First-principles data

r²SCAN+rVV10 gives CF6NS3Sb (space group P-1) a mean Bader basin volume (Sb) of 8.2 Å³, a mean Bader basin volume (C) of 7.2 Å³, a mean Bader basin volume (N) of 14.2 Å³, a mean Bader basin volume (S) of 20.7 Å³ and a mean Bader basin volume (F) of 15.3 Å³. r²SCAN+rVV10 predicts that Ag8CaTe6 (space group R-3) has a mean Bader basin volume (Ag) of 19.7 Å³, a mean Bader basin volume (Ca) of 14.0 Å³ and a mean Bader basin volume (Te) of 34.6 Å³. DFT-r2SCAN gives Cl3La5O10Se2 (space group C2/m) a mean Bader basin volume (La) of 19.0 Å³, a mean Bader basin volume (Se) of 15.7 Å³, a mean Bader basin volume (Cl) of 33.4 Å³ and a mean Bader basin volume (O) of 14.4 Å³. r²SCAN+U gives F6K4V (space group R-3c) a mean Bader basin volume (K) of 19.1 Å³, a mean Bader basin volume (V) of 9.9 Å³ and a mean Bader basin volume (F) of 15.9 Å³. DFT-r2SCAN gives Pd4S (space group P-421c) a mean Bader basin volume (Pd) of 15.4 Å³ and a mean Bader basin volume (S) of 12.7 Å³. DFT-r2SCAN gives Pt2Zn2Zr (space group I4/mmm) a mean Bader basin volume (Zr) of 13.3 Å³, a mean Bader basin volume (Pt) of 22.8 Å³ and a mean Bader basin volume (Zn) of 12.5 Å³. r²SCAN+rVV10 predicts that Br12FeSc7 (space group R-3) has a mean Bader basin volume (Fe) of 27.2 Å³, a mean Bader basin volume (Sc) of 11.6 Å³ and a mean Bader basin volume (Br) of 34.5 Å³. r²SCAN+rVV10 predicts that Y2NiTe (space group R3m) has a mean Bader basin volume (Y) of 17.1 Å³, a mean Bader basin volume (Ni) of 28.7 Å³ and a mean Bader basin volume (Te) of 39.3 Å³. DFT-r2SCAN predicts that O7RuSr3Ti (space group I4mm) has a mean Bader basin volume (Sr) of 16.1 Å³, a mean Bader basin volume (Ti) of 6.7 Å³, a mean Bader basin volume (Ru) of 10.1 Å³ and a mean Bader basin volume (O) of 13.0 Å³. DFT-r2SCAN predicts that AgCu3Ge4Sr2 (space group P-4m2) has a mean Bader basin volume (Sr) of 18.1 Å³, a mean Bader basin volume (Cu) of 16.3 Å³, a mean Bader basin volume (Ag) of 20.4 Å³ and a mean Bader basin volume (Ge) of 21.6 Å³. DFT-r2SCAN gives SrPd4As6 (space group C2/c) a mean Bader basin volume (Sr) of 18.9 Å³, a mean Bader basin volume (Pd) of 19.8 Å³ and a mean Bader basin volume (As) of 19.9 Å³. r²SCAN+rVV10 gives BS2SeTl3 (space group P21/m) a mean Bader basin volume (Tl) of 29.1 Å³, a mean Bader basin volume (B) of 5.1 Å³, a mean Bader basin volume (Se) of 30.3 Å³ and a mean Bader basin volume (S) of 27.7 Å³. DFT-r2SCAN gives Ba6HfO8 (space group Fm-3m) a mean Bader basin volume (Ba) of 25.5 Å³, a mean Bader basin volume (Hf) of 10.5 Å³ and a mean Bader basin volume (O) of 17.3 Å³. DFT-r2SCAN predicts that CrMoPtRu (space group Pmmm) has a mean Bader basin volume (Mo) of 13.5 Å³, a mean Bader basin volume (Cr) of 9.9 Å³, a mean Bader basin volume (Ru) of 15.4 Å³ and a mean Bader basin volume (Pt) of 18.2 Å³. DFT-r2SCAN predicts that Pr6Ti2O6S7 (space group P21/m) has a mean Bader basin volume (Pr) of 18.1 Å³, a mean Bader basin volume (Ti) of 7.8 Å³, a mean Bader basin volume (O) of 13.6 Å³ and a mean Bader basin volume (S) of 26.6 Å³. r²SCAN+rVV10 predicts that Co(NH3)3(CN)3 (space group R-3) has a mean Bader basin volume (Co) of 7.8 Å³, a mean Bader basin volume (C) of 10.3 Å³, a mean Bader basin volume (N) of 17.9 Å³ and a mean Bader basin volume (H) of 3.3 Å³. DFT-r2SCAN gives GaSm (space group Cmcm) a mean Bader basin volume (Sm) of 22.3 Å³ and a mean Bader basin volume (Ga) of 28.4 Å³. DFT-r2SCAN predicts that Cu3Au8Ga2 (space group P2/m) has a mean Bader basin volume (Cu) of 11.1 Å³, a mean Bader basin volume (Au) of 20.8 Å³ and a mean Bader basin volume (Ga) of 12.4 Å³. r²SCAN+U predicts that Bi3Cr4LaO12 (space group Pm) has a mean Bader basin volume (La) of 16.9 Å³, a mean Bader basin volume (Bi) of 16.3 Å³, a mean Bader basin volume (Cr) of 7.5 Å³ and a mean Bader basin volume (O) of 11.5 Å³. DFT-r2SCAN predicts that monoclinic SiP2O7 (space group P21/c) has a mean Bader basin volume (Si) of 2.4 Å³, a mean Bader basin volume (P) of 2.7 Å³ and a mean Bader basin volume (O) of 14.3 Å³. r²SCAN+rVV10 predicts that C14H8O2N2Br2 (space group P-1) has a mean Bader basin volume (C) of 9.3 Å³, a mean Bader basin volume (H) of 4.8 Å³, a mean Bader basin volume (O) of 15.5 Å³, a mean Bader basin volume (N) of 14.4 Å³ and a mean Bader basin volume (Br) of 35.5 Å³. DFT-r2SCAN predicts that Au5Ba12Ir2 (space group C2/m) has a mean Bader basin volume (Ba) of 37.7 Å³, a mean Bader basin volume (Ir) of 40.1 Å³ and a mean Bader basin volume (Au) of 54.0 Å³. r²SCAN+U+rVV10 gives Br5MgMnNa (space group C2/c) a mean Bader basin volume (Na) of 11.5 Å³, a mean Bader basin volume (Mg) of 6.0 Å³, a mean Bader basin volume (Mn) of 14.7 Å³ and a mean Bader basin volume (Br) of 39.9 Å³. DFT-r2SCAN predicts that MgIn(BO3)2 (space group R-3) has a mean Bader basin volume (Mg) of 4.7 Å³, a mean Bader basin volume (In) of 11.3 Å³, a mean Bader basin volume (B) of 1.5 Å³ and a mean Bader basin volume (O) of 13.6 Å³.